First-principles data

Ge1 S1 Se1, two-dimensional crystal by PBE (remark: doubtful) => electron affinity 5.54 eV